r2SCAN+rVV10 run on otherwise clean Ge(001)-2×1, reaction SiH2CH3* → SiH(CH3)* + H* (decomposition of an adsorbed fragment; the group's H moves to a surface Ge atom that is bonded to its site, and its Si atom bonds to a surface Ge atom that is bonded to its site) at neighbouring atoms of two dimers in one row (Ge-SiH2CH3 and Ge-H), 2.56 nm² cell (remark: a state with two lone dangling bonds may have a lower, spin-polarized form; the reference surface relaxed to a lower form) finished: H-Ge bond length of the newly formed bond in the product = 1.55 Å, Si-Ge bond length of the newly formed bond in the product = 2.39 Å